crystal  symmetry  theory  electronic density of states near the Fermi level (within about 0.2 eV) [states/eV per atom]
AlCu2Pt  R-3m  DFT-PBEsol  0.290